Simulation summary

When the reaction Al(CH3)F2* → Al(CH3)F* + F* on Mo(110) is calculated with rev-vdW-DF2 (remark: this method puts whole depositions too far uphill), the reaction energy for separately adsorbed reactants and products is 0.49 eV.
When the reaction SiH2I2* → SiHI2* + H* on Si-terminated CoSi2(111) precovered with 16.1 Si per nm² (1.12 nm² cell) is calculated with r2SCAN+rVV10//rev-vdW-DF2 (remark: not checked against measurements), the reaction energy for separately adsorbed reactants and products is -1.07 eV.
When the dissociation of adsorbed AlO into adsorbed Al and O on Ru(0001) is calculated with RPBE//rev-vdW-DF2 (remark: this method puts whole depositions too far uphill), the reaction energy for separately adsorbed reactants and products is -0.13 eV.
When the etch step (*Ge)2GeF2 → the surface without it + GeF2(g) (GeF2 leaving; once the site has reacted with 1 F2) on Si₀.₅Ge₀.₅(100) 2×1 with a single F bonded to each dimer atom (A = 1.22 nm² per surface cell) is calculated with HSE06-D3(BJ)//r2SCAN+rVV10 (remark: r2SCAN+rVV10 missed its lab check on desorption; one random arrangement of the alloy), the reaction energy including product desorption is 2.26 eV and the desorption energy of the gaseous reaction product is 0.85 eV.